r²SCAN+rVV10 run on Y7In3O2 in I4/mmm finished: V/N = 23.4 Å^3/atom
r2SCAN run on TaCu in P4/nmm finished: mass density = 13.53 g cm⁻³, cohesive energy = 5.85 eV per atom, density of states at the Fermi level = 0.546 per eV per atom
HSEsol run on Cd7Al8SnSb8Te8 in P1 finished: E_form = -0.33 eV per atom
r2SCAN run on V6CoPd in Pm-3 finished: G-modulus = 101 GPa, tensile modulus = 261 GPa
r2SCAN run on MnIr5 in P2/m, element: Ir finished: avg. screening shift (Ir 4f7/2) = -0.05 eV
RPBE run on Pd4S in P-42_1c, (1 1 2)-oriented surface finished: γ_surf = 0.74 J m-2
r²SCAN+rVV10 run on LiAc2Ge3 in Fmmm finished: V/N = 24.9 Å^3/atom
r²SCAN+rVV10 run on Cu2FeSn3S8 in R-3m, (11-20)-oriented surface, no spin finished: γ_surf = 0.76 J m-2
r2SCAN run on GaHf3N2 in P6_3/mmc finished: G-modulus = 130 GPa, tensile modulus = 320 GPa
r²SCANh run on PbCu16Cd7Si8Se24S8 in Cm finished: E_form = -0.55 eV per atom
r2SCAN run on Fe5Ni in Cmmm finished: average energy of a set of vacancies = 1.83 eV
r2SCAN run on ZrTaCu in P4/nmm finished: mass density = 10.62 g cm⁻³, ΔE vs. competing phases = 65 meV atom⁻¹, cohesive energy = 5.89 eV per atom, density of states at the Fermi level = 0.86 per eV per atom